Compound & Symmetry & System & Functional & Remark & Surface formation energy [J/m^2] & experiment \\
\hline
Fe$_{2}$Ir & Cmcm & (131) slab & r2SCAN & - & 2.48 & - \\
Zr$_{3}$NiAs$_{2}$ & Pnma & (001) slab, no spin & r2SCAN & - & 1.71 & - \\
Cu4AgZn5 & P4/mmm & (105) surface & r2SCAN & - & 1.27 & - \\
AgGa7Si8O28 & P1 & (010) surface & r2SCAN & may be polar & 1.05 & - \\
Sc$_{4}$TlAl & P$\bar{6}$m2 & (10$\bar{1}$2) slab & PBEsol & - & 1.40 & - \\
Ga$_{16}$Ge$_{7}$SiS$_{8}$ & I$\bar{4}$ & (114) slab & r2SCAN & - & 0.74 & - \\
SrHg$_{2}$ & P6/mmm & (0001) slab & r2SCAN+rVV10 & - & 0.75 & - \\
Ti$_{5}$Ir & Cmmm & (131) slab & r2SCAN & - & 1.99 & - \\
Cu1 O6 Sr2 Te1 & I4/m & (1 1 2) face & r2SCAN+U+rVV10 & - & 1.34 & - \\
La3N2 & C2/m & (010) surface & r2SCAN+rVV10 & - & 0.86 & - \\
LaCu$_{4}$Ag & Cmmm & (131) slab & r2SCAN & - & 1.18 & - \\
TiVAl$_{2}$ & P4/mmm & (110) slab & r2SCAN & - & 1.78 & - \\
HfZr$_{5}$N$_{3}$ & C2/m & (10$\bar{1}$) slab & r2SCAN & - & 1.84 & - \\
Co$_{4}$Pt & I4/m & (100) slab & r2SCAN+rVV10 & - & 2.66 & - \\
beta-W & - & (111) slab & r2SCAN & - & 3.96 & W (Im-3m): mean surface energy 2.8 J/m² (crystal-vapor) \\
TaGa2 & Cmcm & (131) surface & r2SCAN & - & 1.64 & - \\
Fe$_{2}$Co$_{5}$Al & Pbam & (041) slab & r2SCAN & - & 2.25 & - \\
AgZn2F5 & Cmcm & (110) surface & r2SCAN+rVV10 & - & 0.62 & - \\
V4Ru5Zn & R-3m & (11-20) surface & r2SCAN & - & 2.59 & - \\
Sr$_{3}$CaTi$_{4}$O$_{12}$ & Pm & (010) slab & r2SCAN & - & 1.18 & - \\
Ca7TiIr16O48 & C2/m & (101) surface & r2SCAN & may be polar & 1.02 & - \\
Ca$_{3}$SnSe$_{4}$ & Pmmm & (021) slab & r2SCAN+rVV10 & - & 0.61 & - \\
La$_{2}$Ir$_{4}$ZnGe$_{3}$ & P$\bar{4}$m2 & (112) slab & r2SCAN & - & 1.26 & - \\
HfTi3N & C2/m & (20-3) surface & r2SCAN & - & 2.35 & - \\
rock salt LuS & Fm$\bar{3}$m & (100) slab & r2SCAN & - & 0.65 & - \\
Ag16Zn8Sn7VTe8S24 & Cm & (001) surface & r2SCAN+rVV10 & - & 0.70 & - \\
Ce$_{2}$InO$_{2}$ & I4/mmm & (102) slab & r2SCAN & perhaps lowered by a distortion & 0.73 & - \\
CaCu$_{4}$P$_{2}$ & P4$_{2}$/mnm & (221) slab & r2SCAN & - & 1.04 & - \\
SrCaZn$_{2}$As$_{3}$ & C2/m & (100) slab & r2SCAN & - & 0.71 & - \\
Sc2Fe & I4/mmm & (001) surface, no spin & r2SCAN & - & 0.88 & - \\
Ag18RhN6Se5O18 & P1 & (10-1) surface & r2SCAN & may be polar & 0.48 & - \\
ZrFeP & Pnma & (101) surface & r2SCAN+rVV10 & - & 2.33 & - \\